amorphous indium-gallium oxide (1:2 In:Ga), O atom (bonded to 2 In and 2 Ga; 2.97 Å from the defect) at an O vacancy holding one H (charge -1; as H on metal; the missing O was bonded to 3 Ga; nearest metals Ga at 1.9 Å, Ga at 2.1 Å, Ga at 2.4 Å, Ga at 2.7 Å and Ga at 3.4 Å) / DFT-r2SCAN (remark: such values missed their lab check; a learned potential made the glass; it may ionize in a larger cell; metals trap two of the electrons, and in HSE06 such forms are almost never as stable as charge +1) / C_Q(¹⁷O): 3.10 MHz / asymmetry parameter of the nuclear quadrupole interaction: 0.77
bare (111)-oriented copper surface, C atom (in C6H5CoO; bonded to O and Co, and to Cu of the surface) of the adsorbed product of the step CoCp(CO)2 → Co(C5H5)(CO)* + CO*, adsorbate coverage of 1.14 per nm² / r2SCAN+rVV10 (remark: not fully relaxed in its magnetic state; the product may have lower forms) / C–O bond length: 1.17 angstrom / C–Co bond length: 1.73 angstrom / C–Cu bond length to the surface: 2.09 angstrom / z coordinate relative to the highest non-hydrogen atom of the slab without adsorbate: 2.1 angstrom